Compound & Space group & Case & Functional & Remark & Result \\
\hline
C7H4Br2O & P21/m & -1.5% biaxial strain in the (010) plane & r2SCAN+D3(BJ) & - & mean electron mass 6.13 electron masses \\
PtPd3Ni4 & Cm & no spin & r2SCAN & - & calculated band gap 0.00 eV \\
Bi$_{2}$Si$_{2}$O$_{7}$ & #12 & - & LDA & - & mean electron mass 0.76 electron masses \\
Fr$_{2}$AsOF$_{5}$ & #107 & -2.4% strain along the [110] axis, no transverse cell relaxation & HSE06 & doubtful & hole mass (harmonic mean over directions) 2.624 m_e \\
TaMn4Au & F-43m & - & r2SCAN & - & density of states within about 0.2 eV of the Fermi level 0.469 states/eV per atom; spin polarisation near the Fermi level -2.15 %; largest spin moment on one atom 3.541 μB \\
Ag$_{2}$ZnSnS$_{4}$ & #39 & - & MACE-MPA-0 (machine-learned potential) & - & transverse speed of sound in a polycrystal 1.761 km/s; elastic Debye temperature 205.8 K \\
W2VCo2Si4 & P3m1 & - & HSE06 & - & density of states within about 0.2 eV of the Fermi level 0.170 states/eV per atom \\
ordered Sn$_{0.1}$Ge$_{0.1}$Si$_{0.8}$ & #44 & +2% strain along the [001] axis, no transverse cell relaxation & SCAN+rVV10 & - & energy relative to the unstrained cell 4.013 meV/atom; uniaxial stress, positive in tension 3.010 GPa \\